First-principles data

Crystal, Space group, System, Functional, Remark, Harmonic mean of the directional hole effective masses [m_e]
C14H12Cl6Si2, "P-1, triclinic", +1% biaxial strain in the (001) plane, rVV10, doubtful, 6.592
YIn2Ga2N5, Immm, -, DFT-PBEsol, -, 0.507
LuCuO2, "R-3m, rhombohedral", -, TPSS, doubtful, 1.788
C2H6Hg2O6Te2, "C2/c, monoclinic", at 6 GPa, r2SCAN+D3(BJ), -, 1.220
K2BaTa2O7, "I4/mmm, tetragonal", -, HLE17, -, 2.112
In3Al2P3As2, "R3m, rhombohedral", -1.2% biaxial strain in the (0001) plane, N12, -, 0.198
AuTlI4, "C2/m, monoclinic", -, r2SCAN+rVV10, -, 1.453
C4H6, "C2/m, monoclinic", -, DFT (LDA), doubtful, 1.296